First-principles data

Ca₆Ag₆As₅P (P-6, #174); DFT-PBE (remark: doubtful: it includes the strain energy of another functional's geometry); mixing enthalpy with respect to P-62m CaAgP and P-62m CaAgAs 0.563 meV/atom